SiIN(CH3)2 on the Si/Ti-terminated (0001) surface of Ti5Si3 was studied in rev-vdW-DF2 (remark: the program warned about an electronic state), where its smallest bond length between N of the adsorbate and Ti of the surface equals 2.25 angstrom, its smallest bond length between Si of the adsorbate and Ti of the surface equals 2.44 angstrom, its smallest bond length between I of the adsorbate and Ti of the surface equals 2.88 angstrom, its r_max(C–N), adsorbate-internal bonds equals 1.49 angstrom, its N-Si bond length of the adsorbed species equals 1.85 angstrom and its Si-I bond length of the adsorbed species equals 2.66 angstrom.